cubic ruthenium monoaluminide [Pm-3m], tin impurity atoms dissolved, chemical potentials bounded by the elemental phases or spontaneous vacancy formation, competing compounds not considered by RPBE on r2SCAN geometries (remark: the same calculation in r2SCAN missed its lab check; may not be converged with the cell's size; this route is in doubt) → activation energy for Ru-vacancy-mediated diffusion at equilibrium under Ru-rich conditions, referenced to the most stable site 4.89 eV, equilibrium E_a for Ru-vacancy-assisted diffusion from the ground-state site, Al-rich 2.40 eV
zero-bias MIM junction of FE Hf0.5Zr0.5O2(001) (Pca2_1) with Mo(110) on both sides, 8 cation planes thick, ordered alloy, bcc Mo strained to fit the film, abrupt single-domain model, polarization counted from cubic fluorite, with 1/2 O removed and 1/2 N added for each outermost cation at its top interface, at the top electrode by PBEsol with a finer k-mesh on r2SCAN+rVV10 geometries (remark: the same calculation in r2SCAN+rVV10 missed its lab check; includes any change in the interface's bonding) → Φ_n(P away from electrode) − Φ_n(P toward electrode) 0.11 eV
wurtzite-type AlN with boron substituted on 16.7% of the cation sites, 0 GPa, Al40B8N48 quasirandom supercell, single configuration, one polar domain by HSE (remark: not checked against measurements) → 33 component of the piezoelectric stress tensor e 1.29 C/m2, 31 component of the piezoelectric stress tensor e -0.50 C/m2, 15 component of the piezoelectric stress tensor e -0.18 C/m2, piezoelectric stress constant e31,f of a clamped thin film -0.88 C/m2
gas-phase reaction SbCl2(hmds) → SbCl2 + hmds, hmds: bis(trimethylsilyl)amido by PBE0-D3(BJ) → reactant Sb-N distance to the leaving group 2.002 Å, sum of Wiberg-Mayer bond orders to the leaving ligand 0.92, relaxed stretching force constant of the bond being broken 296 N/m, Q_Bader(L), L = leaving ligand, reactant geometry -0.48 e, electronic dissociation energy to unrelaxed fragments 325 kJ/mol
adsorbate-free Rh(111), surface Rh atom (bonded to 9 Rh, and to O and C of the adsorbate; level with the adsorbate-free surface's top heavy atom) beside the adsorbed product of the step CoCp(CO)2 → Co(C5H5)(CO)* + CO*, θ = 1.01 nm⁻² by r2SCAN on r2SCAN+rVV10 geometries (remark: the product may have lower forms) → Bader charge on Rh in the ground state 0.15 e, Bader charge of Rh with the core hole (hole charge included) 0.01 e
the gas-phase dissociative electron attachment e⁻ + CF2ClBr → CF2Cl⁻ + Br by B2GP-PLYP-D3(BJ)//ωB97X-D3(BJ) (remark: not checked against measurements) → E_th (thermochemical, 0 K) 0.71 eV
an adlayer of CH3C on Al/Sc-terminated Al3Sc(111), 1.16 nm² cell by rev-vdW-DF2 → surface work function at 0.9 adsorbates/nm² 4.29 eV, average Bader charge per adsorbate at a coverage of 0.9 nm⁻² -1.79 e, surface work function at 2.6 adsorbates/nm² 4.09 eV, average Bader charge per adsorbate at a coverage of 2.6 nm⁻² -1.89 e, surface work function at 3.4 adsorbates/nm² 3.81 eV, average Bader charge per adsorbate at a coverage of 3.4 nm⁻² -2.04 e
gaseous Zr(O)H2, name: dihydridooxozirconium by r2SCAN-D4//ωB97X-D3(BJ) (remark: not checked against measurements) → vertical ionization energy 9.86 eV, IE_ad (rearranged cation structure) 7.43 eV, vertical electron affinity (VEA) 1.31 eV, EA_ad 1.44 eV, vertical photodetachment energy of the anion 1.51 eV